Computed values

According to PBEsol, Ta₂Co [I4/mcm, tetragonal] has a formation energy from the elements of -0.27 eV/atom.